First-principles data

At the r2SCAN meta-GGA level, the (102) surface of Ti2Cu3 in P4/nmm shows a surface energy σ of 2.35 J m-2.
At the r2SCAN meta-GGA level, MnNi4 in Cmmm, #65 shows a magnetic moment per atom of 1.26 Bohr magnetons per atom. Experimentally, Ni0.8Mn0.2 (alloy) has a saturation moment per atom of 0.43 μB (96 K, at elevated temperature, not extrapolated to 0 K, magnetization).
At the r2SCAN meta-GGA level, Mn4RuGe3 in P-31m, #162 shows a lowest energy change on exchanging the positions of two dissimilar atoms of 0.36 eV.
At the r2SCAN meta-GGA level, Ba2Pd8As in Amm2 shows a bulk modulus B0 of 102 GPa.
At the evGW0 from r2SCAN level, Ag3AsSe4 in Pmn21 shows an Eg^dir (evGW₀) of 1.05 eV.
At the r2SCAN+rVV10 level, KGe3Te4 in Cmmm, #65 shows a mass density of 5.59 g/cc, a ΔE vs. competing phases of 154 meV per atom, a cohesive energy of the solid of 3.06 eV atom⁻¹ and a total DOS at the Fermi energy of 0.43 per eV per atom.
According to r2SCAN meta-GGA, the B interstitial in orthorhombic molybdenum hemicarbide has an interstitial boron binding energy of -0.65 eV, a V(host + one B atom) − V(host) of 6.3 Å³ and a change in total cell magnetisation on addition of one boron atom of 0.00 μB.
At the r2SCAN+U level, Nd8AlCr7O24 in P-1, #2 shows an elastic shear modulus of 101 GPa and a Young's modulus E of 259 GPa.